DFT results

Formula, Symmetry, Case, Method, Remark, Result
LuNbO4, I41/amd, -, HSE06@PBE, -, theoretical Eg 6.05 eV
Mg2Cd3ZnO6, C2/m, -, revPBE, -, ΔE_mix vs. C2/m Mg5ZnO6 and C2/m Cd5ZnO6 27.38 meV atom⁻¹
NiPtCo, -, "slab model of the (001) surface, about 13 Å thick ({0001} on the underlying hexagonal axes), with Al for the outermost Pt", PBEsol, -, net magnetic moment μ 0.76 μB/atom
HfGeO4, No. 88, "(001) face, 10.6 Å film", PBE, -, average distance from each atom to its closest neighbor 1.850 Å; geometric slab thickness excluding atomic radii 9.786 Å; shortest interatomic distance 1.794 Å
Al2In3P4As, No. 8, "neutral native P interstitial, 30-atom cell", r2SCAN, -, maximum change in position of a host atom 0.779 Å
PbCdSe2, P4/mmm, -, MACE-MPA-0 (machine-learned potential), -, V/N 26.9 Å3/atom
BiSbSeTe2, No. 12, -, PBE+D3(BJ), -, E_form -0.25 eV/atom
PdCo3Si8, Cmmm, "neutral Si vacancy (next to 4 Co and 6 Si), 24-atom cell, from the pure elements", LDA, -, energy of formation 2.75 eV
Al3GaPAs3, No. 8, "(010) face, 10.0 Å film", r2SCAN, doubtful: it includes the strain energy of another functional's geometry, specific surface energy 0.86 J/m²
CdS, -, "slab model of the (11-20) surface, about 8 Å thick, with Te for the outermost S", PBE, -, conduction band minimum below the vacuum level 3.86 eV
Al2PtCo, No. 4, "(001) face, 9.4 Å film", MACE-MPA-0 (machine-learned potential), -, specific surface energy 2.08 J/m²
ordered In0.25Ga0.75Se, -, "Ge dopant on an In site in a sheet, 1 in 4", r2SCAN, "doubtful: a missing or small moment may come from starting with too little spin, or none", ΔE_sub 1.79 eV
TiSnS4, Imma, "(110) surface, 5.1 Å film", PBE, -, theoretical Eg 0.88 eV
rhombohedral InSe, -, -, LDA, -, V/N 28.2 Å3/atom
AlInGaPSb2, C2221, -, LDA, doubtful: it includes the strain energy of another functional's geometry, E_form -0.20 eV/atom
Ru3Re, No. 194, "(0001) face, 4.3 Å film", PBEsol, -, D(E) averaged from about 0.2 eV below to about 0.2 eV above EF 1.198 states/eV per atom